Computed values

Task: estimate the N12 result for the (100) face of tetragonal Sc5Bi4Te (I4/m) (9.3 Å film).
Answer: workfunction 3.57 eV

Task: estimate the PBEsol result for As substituting for Te (next to 2 Hg and 2 Zn) in HgZn3Te4 (Pmm2) (1 in 16) (remark: doubtful).
Answer: energy of substitution 0.84 eV

Q: What does HISS give for orthorhombic LaAgSi (Cmcm)?
A: The density of states N(E) averaged over approximately E_F ± 0.4 eV is 0.240 states/eV per atom.

Task: estimate the HSE06 result for the (110) surface of HgSnBi2 (Fm-3m) (13.5 Å film) (remark: doubtful).
Answer: density of states N(E) averaged over approximately E_F ± 0.2 eV 0.381 states/eV per atom

Task: estimate the r2SCAN result for ScSiSe3 (R-3) (remark: doubtful: it includes the strain energy of another functional's geometry).
Answer: formation energy from the elements -1.22 eV/atom

Task: estimate the HSE06 result for CsSnFBr2 (P-1).
Answer: computed widest gap in the density of states around E_F 3.627 eV and computed energy separation between the highest filled and lowest empty states 3.627 eV

Q: What does vdW-DF2 give for Al substituting for Ni in Ni2PTe2 (P63/mmc) (1 in 12) (remark: doubtful: it includes the strain energy of another functional's geometry)?
A: The energy of substitution is -0.79 eV.

Task: estimate the r2SCAN result for a (110) film of Ta3Nb4Rh (about 9 Å thick).
Answer: density of states N(E) averaged over approximately E_F ± 0.2 eV 1.138 states/eV per atom

Q: What does LDA give for gold on the magnesium site (site 2 of 3) in tetragonal Mg6LaCu2 (P4/mmm) (1 in 24) (remark: doubtful: it includes the strain energy of another functional's geometry)?
A: The energy of substitution is -1.29 eV.

Task: estimate the PBEsol result for the (001) face of monoclinic Y2Ta2C3 (C2/m) (16.3 Å film).
Answer: workfunction 3.84 eV

Task: estimate the r2SCAN+SOC result for the (100) face of orthorhombic ZrNi5B2 (Immm) (8.4 Å film).
Answer: density of states N(E) averaged over approximately E_F ± 0.2 eV 0.490 states/eV per atom

Task: estimate the r2SCAN+SOC result for the (110) surface of Ru2ZnAl3 (P4/mmm) (8.8 Å film).
Answer: surface formation energy 1.74 J m⁻²